Computed values

La on Hf's site in a stack of amorphous HfO2 between TiN(001) electrodes with 5.2 more O per nm², 2.9 Å from the electrode's outer plane at interface 1, at a site bonded to 1 N + 7 O, 8.6×10¹³ per cm² by r2SCAN meta-GGA (remark: one site in one model) => electron transfer to the electrode from the defect (QTAIM/Bader), number of electrons -0.38, shortest interatomic distance from the La atom to a bonded neighbor, O 2.27 Å, q$_{B}$(La), the net Bader charge 2.18 e
substitutional F_O in a TiN(111)/o-Hf$_{0.5}$Zr$_{0.5}$O$_{2}$/TiN(111) stack, 1.1 Å from the outermost atomic plane of the electrode at interface 1, coordinated by 3 Ti and 1 Zr, 6.3×10¹³ cm⁻² by DFT (PBEsol) (remark: one site in one model; includes another atom's leaving its site) => electron transfer to the electrode from the defect (QTAIM/Bader), number of electrons 1.10, q$_{B}$(F), the net Bader charge -0.82 e
interstitial F in a stack of monoclinic ZrO2(010) between TiN(001) electrodes with 5.5 more O per nm², 2.1 Å from the electrode's outer plane at interface 1, 9.2×10¹³ per cm² by DFT (PBEsol) (remark: one site in one model) => electron transfer to the electrode from the defect (QTAIM/Bader), number of electrons -0.64, q$_{B}$(F), the net Bader charge -0.75 e